Computed values

Zn-Zr co-doped wurtzite GaN with 16.7% Zn and 16.7% Zr on the cation sites, (0001) epitaxial film, +2% biaxial strain, alloy modeled by one Ga₃₂Zn₈Zr₈N₄₈ SQS by LDA (remark: not checked against measurements) => lattice constant a 3.303 Å, lattice constant c 5.073 Å
sphalerite-structure ZnO:Mg (75 at.% of cations), zero external stress, random alloy modelled by one Mg₃₆Zn₁₂O₄₈ SQS by r2SCAN (remark: not checked against measurements) => lattice constant a 4.558 Å
Mg-Ge co-doped wurtzite AlN with 16.7% Mg and 16.7% Ge on the cation sites, zero external stress, random alloy modelled by one Al₃₂Mg₈Ge₈N₄₈ SQS by PBEsol (remark: not checked against measurements) => lattice constant a 3.156 Å, lattice constant c 5.059 Å
Sc-doped, O-deficient Pca2_1 ZrO₂ with Sc on 6.25% of cation sites and O vacancies on 1.56% (charge-compensating) plus 1.56% (uncompensated) of the O sites, zero external stress, random alloy modelled by one Zr₃₀Sc₂O₆₂ SQS by LDA (remark: not checked against measurements) => lattice constant a 5.197 Å, lattice constant b 5.011 Å, lattice constant c 5.034 Å
random wurtzite Zn0.667Mg0.333O alloy by r2SCAN => lattice constant a 3.246 Å, lattice constant c 5.176 Å, mean Mg-O bond length 1.966 Å, mean O-Zn bond length 1.976 Å
polar orthorhombic (Pca21) HfO2 with Sc on 6.25% of the cation sites and compensating vacancies on 1.56% of the O sites, stress-free, one quasi-random Hf30Sc2O63 cell by HSE06 (remark: not checked against measurements) => lattice constant a 5.238 Å, lattice constant b 5.034 Å, lattice constant c 5.072 Å
rock salt-type AlN:Yb (16.7% of cations), zero external stress, random alloy modelled by one Al₄₀Yb₈N₄₈ SQS by PBEsol (remark: not checked against measurements) => lattice constant a 4.206 Å
wurtzite AlN doped with 16.7% Y on the cation sites, with the dopants aligned in continuous columns along the c axis, σ = 0, Al₄₀Y₈N₄₈ supercell by r2SCAN+rVV10 (remark: not checked against measurements) => lattice constant a 3.225 Å, lattice constant c 5.060 Å
GeIrLa [I4₁md] by r2SCAN => lattice constant a 4.377 Å, lattice constant c 14.228 Å
wurtzite GaN alloyed with B at 12.5% of the cation sites, zero external stress, random alloy modelled by one Ga₄₂B₆N₄₈ SQS by HSE06 (remark: not checked against measurements) => lattice constant a 3.105 Å, lattice constant c 5.057 Å
8-formula-unit SrHfO₃ perovskite supercell with 1 Si substituted for Hf, SG R3̄, σij = 0, pseudocubic a ≤ b ≤ c by r2SCAN+rVV10 (remark: not checked against measurements) => lattice constant a 4.025 Å, lattice constant b 4.025 Å, lattice constant c 4.025 Å, volume per formula unit 65.22 Å³, mean bond angle at the anions that join octahedra 161.7 degrees, largest deviation of a cell angle from 90° 0.1 degrees
Zn₀.₆₇Mg₀.₃₃O in the NaCl (B1) structure with 4.17% yttrium on the metal sites and compensating metal vacancies on 2.08% of them, zero external stress, random alloy modelled by one Zn₂₉Mg₁₆Y₂O₄₈ SQS by r2SCAN+rVV10 (remark: not checked against measurements) => lattice constant a 4.265 Å
planar-constrained hexagonal h-AlN with 4.17% of the cations replaced by Li and 4.17% by V, zero external stress, random alloy modelled by one Al₄₄Li₂V₂N₄₈ SQS by r2SCAN (remark: not checked against measurements) => lattice constant a 3.296 Å, lattice constant c 4.155 Å
polar orthorhombic (Pca21) HfO₂ with Bi on 12.5% of the cation sites and compensating vacancies on 3.12% of the O sites, zero external stress, random alloy modelled by one Hf₂₈Bi₄O₆₂ SQS by LDA (remark: not checked against measurements) => lattice constant a 5.257 Å, lattice constant b 5.032 Å, lattice constant c 5.055 Å
Al₀.₆₇Sc₀.₃₃N in the NaCl (B1) structure with 18.8% germanium on the metal sites and compensating metal vacancies on 6.25% of them, zero external stress, random alloy modelled by one Al₂₀Sc₁₆Ge₉N₄₈ SQS by PBEsol (remark: not checked against measurements) => lattice constant a 4.251 Å
zinc blende AlN with Hf on 6.25% of the cation sites and compensating vacancies on 2.08% of the cation sites, stress-free, one quasi-random Al44Hf3N48 cell by LDA (remark: not checked against measurements) => lattice constant a 4.380 Å